DFT results

[HSE] orthorhombic RuIr(001) (Pmma), film 18.8 angstroms in thickness (remark: doubtful): DOS within ~0.2 eV of EF = 0.807 states/eV per atom
[r2SCAN+SOC] MgLaCu2Ga2 (P-3m1), (11-20) surface, 8.5 Å film: vacuum work function = 3.82 eV
[r²SCAN] cubic CaHe₂ZrF₆ (Fm-3m), neutral Ca-site vacancy (V_Ca), 40-atom supercell (remark: doubtful: the cell's symmetry or starting geometry may have kept it from a lower structure): mean radial displacement of the defect's first coordination shell (positive outward) = 0.025 Å, maximum host-atom displacement Δr_max = 0.035 Å
[DFT-LDA] monoclinic Sc₃NO₃ (P2₁/m) (remark: doubtful: it includes the strain energy of another functional's geometry): enthalpy of formation = -3.42 eV atom⁻¹